Calculated properties

compound; system; method; remark; stable charge with the Fermi level at the VBM of amorphous In3GaZn2O8 [e]; stable charge with the Fermi level at the CBM of amorphous In3GaZn2O8 [e]
oxygen vacancy (V_O) close to the interface between amorphous HfO₂ and amorphous In₃GaZn₂O₈; site with 1 Ga, 1 In and 1 Zn neighbors in amorphous In₃GaZn₂O₈, 6.6 Å away from interface 2; HISS; "one site in one model; shallow levels aren't counted; the defect moves or rebonds away from this site; a nearby site is lower; a lower state of another sort isn't counted; a lower structure may be missing"; 2; 0.00
oxygen vacancy with 2 incorporated hydrogen atoms near the interface of amorphous Al₂O₃ on amorphous In₃GaZn₂O₈; 0.4 Å from interface 2 on the amorphous Al₂O₃ side; HISS; "one site in one model; shallow levels aren't counted; the passivant doesn't stay bonded at the defect; the defect moves or rebonds away from this site; includes a wider rearrangement of the stack; its depth differs with its charge"; 4; 2